Calculated properties

- Mg3S2Te (Cm): HSE06 formation energy -1.33 eV/atom
- IrSn2 (Fm-3m), Zn substituting for Sn, 1 in 16: r²SCAN lattice constant a 6.340 Å, mean distance from the doped site to its 4 nearest neighbours 2.767 Å, change in volume per atom -1.003 %
- HfZrSSe3 (Cm), atomically thin sheet, 2 layers thick: r2SCAN+D3(BJ) calculated band gap 0.91 eV
- Ga2SnBi2 (I4/mmm), Sb substituting for Bi, 1 in 10: HSE06 density of states within about 0.4 eV of the Fermi level 0.465 states/eV per atom
- In5As2Sb3 (Cm), Sn_Sb center (site 2 of 3), 1-in-9 replacement: HSE06 calculated gap between filled and empty levels 0.000 eV
- VSe2, I_Se center in a sheet, I doping level: 12.5%: HISS (remark: doubtful) calculated widest gap near the Fermi level 1.213 eV
- InAlSe2(100) slab (P-1), thickness t = 4.9 Å: PBEsol electron affinity 3.73 eV
- CaBiS2Br (C2/m), (010) surface, 6.0 Å film: HSE06 electron affinity 3.67 eV
- MgBeZn2O4 (I-42m), Au_Mg center, 1-in-4 replacement: r²SCAN lattice constant a 4.474 Å, lattice constant c 8.447 Å, mean distance from the doped site to its 4 nearest neighbours 2.194 Å, change in volume per atom 1.904 %
- Sn2PbGeSeTe3 (Pm): LDA (remark: doubtful: it includes the strain energy of another functional's geometry) formation energy -0.26 eV/atom
- ScZr8(10-10) slab (P6/mmm), thickness t = 22.3 Å: PBEsol density of states within about 0.2 eV of the Fermi level 1.005 states/eV per atom
- Pt3Ni (Pmmm): HSE12 density of states within about 0.2 eV of the Fermi level 0.477 states/eV per atom, spin polarisation near the Fermi level -42.28 %, largest spin moment on one atom 1.439 μB
- Hg2SiGeO6 (R-3): MACE-MPA-0 (machine-learned potential) bulk modulus 179 GPa
- FeCoN2 (P-4m2): PET-OMat-S (machine-learned potential) volume 9.5 Å³/atom
- NiCu5Al6 (Cmmm), neutral Cu vacancy (site 2 of 3), 36-atom cell: r²SCAN (remark: doubtful: a label or description may not fit the structure that was computed) mean outward shift of the defect site's first shell of neighbours -0.041 Å
- Bi2Ge3O9 (P6_3/m), Ga_Ge center, 1-in-6 replacement: r²SCAN (remark: doubtful) net spin moment of the cell 0.437 μB, largest spin moment on one atom 0.047 μB
- W6SeS3 (Amm2): HSE06 (remark: doubtful: it includes the strain energy of another functional's geometry) energy of mixing from W3S2 and W3Se2 in the I4/mmm structure 9.955 meV/atom
- PdAgSn2(11-20) slab (P-3m1), thickness t = 10.4 Å: HSE06 density of states within about 0.2 eV of the Fermi level 0.354 states/eV per atom
- BaSr5TiO8 (P4/mmm), dopant pair: middle: CAM-B3LYP (remark: doubtful: it includes the strain energy of another functional's geometry) interaction energy of the pair (negative for attraction) -0.006 eV
- PtCuPS2 (Cmc2_1), Va_S[0] center (next to 2 Cu and 2 Pt), 30-atom cell, μi = μi(pure element): PET-MAD-S 1.6 (machine-learned potential) formation energy 2.13 eV
- NbIrIn(10-10) slab (P-62m), thickness t = 20.0 Å: LDA (remark: doubtful: it includes the strain energy of another functional's geometry) surface energy 2.47 J/m2
- Co7Pt6(10-11) slab (R-3m), thickness t = 4.0 Å: r²SCAN density of states within about 0.2 eV of the Fermi level 0.887 states/eV per atom, spin polarisation near the Fermi level -60.74 %, largest spin moment on one atom 2.221 μB
- Ag2ZnAsS4 (I-4), neutral Ag-on-As antisite, 32-atom cell: HSE12s density of states within about 0.4 eV of the Fermi level 0.161 states/eV per atom
- SrCaAg3(010) slab (Cmcm), thickness t = 13.9 Å: PBEsol work function 2.89 eV